Formula & System & Functional & Remark & Quadrupole coupling C_Q of ⁷¹Ga [MHz] \\
\hline
amorphous InGaZnO4 of low density (4.75 g/cm³) & Ga atom (bonded to 4 O; 3.46 Å from the defect) at interstitial H (charge -1; as H on metal; nearest metals Zn at 1.7 Å, In at 1.8 Å, Zn at 2.9 Å, In at 3.2 Å and Ga at 3.3 Å) & HSE06 on r²SCAN geometries & such values missed their lab check; a learned potential made the glass; usually not the lowest form at this charge & 18.8 \\